Calculated properties

We ran optB88-vdW//rev-vdW-DF2 on surface decomposition of C2H6* to C2H5* + H* on the Al termination of NiAl(100) (remark: the same calculation in rev-vdW-DF2 missed its lab check) and found that its activation barrier from the adsorbed reactant is 0.93 eV and its energy of the transition state relative to the gas-phase reactant is 0.70 eV.
We ran r2SCAN+rVV10 on SiH3(NiPr2) on pristine TiN(111) with an outermost Ti layer (molecular adsorption, coverage 1.08 nm⁻²) (remark: the slab's magnetism is unchecked; the slab's magnetism is probably much exaggerated; at best metastable, as a reacted form is lower in r2SCAN+rVV10) and found that its largest change in C-N bond length on adsorption is 0.035 Å.
We ran harmonic transition-state theory on r2SCAN+rVV10//rev-vdW-DF2 on the conversion of adsorbed CH3C(O)2CHC(CH2)O and adsorbed oxygen into adsorbed CH3C(O)2CHC(CH)O and adsorbed OH on Ir(100) (remark: the same calculation in rev-vdW-DF2 missed its lab check on barriers) and found that its log10 of the forward rate constant in s⁻¹ (200 °C, per site at unit coverages) is 0.5, its log10 of the forward rate constant in s⁻¹ (300 °C, per site at unit coverages) is 2.6, its log10 of the forward rate constant in s⁻¹ (400 °C, per site at unit coverages) is 4.2 and its log10 of the backward rate constant in s⁻¹ (300 °C, per site at unit coverages) is 2.0.
We ran ωB97M-V/SMD//B3LYP-D4 on the solution-phase oxidation by HO2⁻ of the Si–Ge linkage in SiH2(GeH3)–GeH3 (a cluster mimicking SiGe, with water as solvent) (multistep oxidation in 1 M etchant with 2 extra explicit solvent waters) (remark: this method missed its lab check; the change with temperature is unreliable; ωB97M-V's barriers for Ge and SiGe are far above those from measured etch rates) and found that its Gibbs energy barrier at 80 °C (largest rise from the reactants or any minimum reached first) is 63.6 kJ/mol and its log10 of the Eyring rate per bond in s⁻¹ (80 °C, 1 mol/L of etchant) is 3.5.
When a single W adatom on Cr-substituted Cu(100) (Cr in 1/4 of the top layer) is calculated with r2SCAN+rVV10 (remark: this method missed its lab check on metal adatoms; the adatom is metastable, as it's lower once it enters or rearranges the surface; functionals disagree on its spin; the added element's arrangement is assumed), the adsorption energy from the free atom (negative if bound) is -4.306 eV.
When the aqueous cleavage of the Si-O bond of Si(CH3)2(OH)-OSi(OH)3 (a cluster model of a low-k organosilicate) by HF with HCl (3 further explicit waters, etchant at 1 mol/L, its parts already together, associative path) is calculated with ωB97M-V/SMD//B3LYP-D4 (remark: this method missed its lab check), the Gibbs energy barrier at 25 °C (largest rise from the reactants or any minimum reached first) is 53.5 kJ/mol and the log10 of the Eyring rate per bond in s⁻¹ (25 °C, 1 mol/L of preassociated etchant) is 3.4.
When an extra Mg atom in borophosphosilicate glass with three B and two P to 14 Si (charge +1, Fermi level at mid-gap, mean over cells' lowest sites) is calculated with DFT (r2SCAN) (remark: not checked against measurements; the glass is a bond-switching model; charge or spin leaves the guest in some cells; an electronic state is unsure), the solution energy (against bulk Mg) is -0.45 eV and the solution energy (against a free Mg atom) is -2.16 eV.
When W migration by the vacancy mechanism in IrAl in Pm-3m (on Ir's site, paired with a vacancy of Ir) is calculated with optB86b-vdW on r2SCAN geometries (remark: not checked against measurements; may not be converged with the cell's size; a structure wasn't relaxed in its final electronic state), the solute-vacancy binding energy (positive if they attract) is -0.30 eV.
We ran DFT (r2SCAN) on a Ga atom (bonded to 4 O; 3.63 Å from the defect) at an O vacancy holding one H (charge +1; as H on metal; the missing O was bonded to 3 In and 1 Ga; nearest metals Ga at 1.9 Å, In at 2.3 Å, In at 2.6 Å, In at 2.7 Å and Ga at 3.6 Å) in In-Ga-O in the amorphous phase (In:Ga at. ratio 1:1) (remark: not checked against measurements; a learned potential made the glass; without the cell's charged background, about 0.2 eV higher per unit of positive charge; with the core hole its sign may differ) and found that its initial-state Ga 1s binding-energy shift (relative to its element's mean in the defect-free film) is 0.56 eV and its initial-state Ga 1s binding-energy shift (relative to the same atom without the defect) is 0.10 eV.
When gaseous Sc(NH2)2 (name: diamidoscandium) is calculated with G0W0@ωB97X-D3(BJ)//ωB97X-D3(BJ) (remark: not checked against measurements), the binding energy of occupied level 7 (counted from the highest, with levels of like energy grouped) is 37.9 eV and the binding energy of occupied level 8 (counted from the highest, with levels of like energy grouped) is 38.6 eV.
We ran HSE06 on r2SCAN geometries on an O atom (bonded to 3 In and 1 Ga at 2.07 to 2.57 Å) in amorphous In-Ga-Zn oxide (In:Ga:Zn = 3:1:1) (defect-free, quenched sample 7) (remark: such values missed their lab check; a learned potential made the glass; the sign means little, as η is near 1) and found that its quadrupole coupling C_Q of ¹⁷O is 3.35 MHz.
We ran DD-PBE0 on HSE06 geometries on the B-Ga pair (BMg–GaMg) in rock-salt magnesium oxide (charge state +1, total spin 1/2, point group approx. Cs) (remark: this charge is never the stable one) and found that its net spin on all the B atoms is 0.67 electrons, its net spin on all the Ga atoms is 0.00 electrons, its net spin on all the Mg atoms is 0.04 electrons and its net spin on all the O atoms is 0.28 electrons.